monoclinic Rb2Ag(SCN)3 (space group P2_1/c), (110) surface, Rb-terminated, with N and N beneath, from the bulk band edges by DFT-r2SCAN => electron affinity 1.58 eV
rhombohedral SbAs (antimony arsenide) (space group R-3m) by r²SCAN+rVV10 => exfoliation energy 20.1 meV/Å², exfoliation energy 143 meV/atom, exfoliation energy without relaxing the layer 31.4 meV/Å²